With r²SCAN+rVV10, we obtain for an N atom (in a molecule with no bond to the surface; bonded to H, N and C; donating an H bond to O) of intact adsorbed benzotriazole on hydroxylated α-cristobalite SiO2(101) (single silanols, 4.9 OH/nm²) (surface concentration Γ = 0.61 nm⁻²) a nitrogen–hydrogen bond length of 1.03 Å, a bond length d(N-N) of 1.33 Å, a nitrogen–carbon bond length of 1.36 Å, a d(H···O) of the donated H-bond of 1.76 Å and a vertical offset Δz from the highest non-H atom of the pre-adsorption surface of 1.4 Å.
With r²SCAN+rVV10, we obtain for a surface N atom (bonded to 2 H and Al, and to Hf of the adsorbate; donating 2 H bonds to N; 0.1 Å below the adsorbate-free surface's top heavy atom; one of 3 alike) beside intact adsorbed HfCl4 on AlN(0001) with 75% NH2 and 25% NH3 on the top-layer Al sites (surface concentration Γ = 1.00 nm⁻²) (remark: the slab has an unscreened polarization field) a nitrogen–hydrogen bond length of 1.02 Å, a nitrogen–aluminum bond length of 1.88 Å, a d(N–Hf_ads) of 2.33 Å and a r(H···N) of the shortest donated H-bond of 2.33 Å.
Calculations on an N atom (bonded to H and 2 Si, and to Hf of the surface; donating an H bond to O) of intact adsorbed SiMe3(NHSiMe3) on hydroxylated monoclinic HfO2(-111), with 2.3 terminal OH and 2.3 bridging OH per nm² (coverage 0.76 per nm²) with r²SCAN+rVV10 yield a nitrogen–hydrogen bond length of 1.04 Å, a nitrogen–silicon bond length of 1.81 Å, an adsorbate–substrate bond distance d(N–Hf) of 2.46 Å, a d(H···O) of the donated H-bond of 2.00 Å and a vertical offset Δz from the highest non-H atom of the pre-adsorption surface of 0.9 Å.
Calculations on a surface N atom (bonded to 2 H and Si, and to Hf of the adsorbate; 0.1 Å above the adsorbate-free surface's top heavy atom) beside intact adsorbed Hf(OMe)4 on amorphous Si3N4 with NH2 and NH surface densities of 4.3 and 4.3 nm⁻², respectively (surface concentration Γ = 0.86 nm⁻²) with r²SCAN+rVV10 (remark: one small patch, and a learned potential made the glass; the surface is metastable, as it has a lower form) yield a nitrogen–hydrogen bond length of 1.02 Å, a nitrogen–silicon bond length of 1.77 Å and a d(N–Hf_ads) of 2.51 Å.